Relaxed structures from a DFT study of the gas-phase protolysis Ga(CH3)2F + HF → Ga(CH3)F2 + CH4

They can include metastable forms and fragments. Learned potentials proposed many of the starting structures.

The reactants' complex (2 C, 2 F, 1 Ga and 7 H atoms, singlet), relaxed in ωB97X-D3(BJ):
12
pbc="F F F"
Ga -0.154 -0.141 -0.017
C -1.202 1.494 0.098
H -0.668 2.282 0.65
H -2.153 1.298 0.616
H -1.434 1.863 -0.912
C 1.097 -1.137 1.091
H 1.72 -0.47 1.705
H 1.751 -1.753 0.457
H 0.547 -1.811 1.767
F -0.813 -1.233 -1.377
F 1.002 0.139 -1.955
H 0.307 -0.533 -2.123
